Formula  Symmetry  Case  Method  Remark  Result
tetragonal VPd₉Sn₂  P4/mmm  In_Sn, 1 in 4  MS-PBEl  -  N(E) within ~0.4 eV of EF 0.562 states/eV per atom; DOS spin polarization near EF 22.09 %; largest atomic spin magnetic moment 1.451 Bohr magnetons
monoclinic La₃Pt₂Si₄  C2/m  neutral Pt_Si (next to 2 Pt and 1 Si), 27-atom cell, from the pure elements  OFR2  doubtful: it includes the strain energy of another functional's geometry  ΔEf 0.20 eV
orthorhombic NiCo₂Ge₂  Pmma  As_Ge (9-fold site), 1 in 12  r²SCAN+SOC  -  N(E) within ~0.4 eV of EF 0.650 states/eV per atom
trigonal HgZn₂Se₂Te  P3m1  neutral Se_Hg, 24-atom cell, from the pure elements  HSE06  doubtful: it includes the strain energy of another functional's geometry  ΔEf 2.22 eV
hexagonal SrPdAs  P6₃/mmc  Co_Pd, 1 in 8  MGGAC  -  DOS spin polarization near EF -14.98 %; total magnetization of the cell 2.686 Bohr magnetons; largest atomic spin magnetic moment 2.131 Bohr magnetons
Sr3LiIn2  P2/m  -  HSE06  -  cell volume per atom 34.8 Å³ per atom
Nb2ZnAl3  P63/mmc  -  PBEsol  -  N(E) within ~0.4 eV of EF 0.379 states/eV per atom; Hill shear modulus 106.4 GPa; VRH Young's modulus 258.9 GPa; elastic stiffness c11 296.5 GPa; elastic stiffness c12 72.46 GPa; elastic stiffness c13 81.72 GPa
monoclinic ordered In₀.₅Ga₀.₅Se  C2/m  atomically thin sheet, 2 layers  rev-vdW-DF2  -  EA 4.69 eV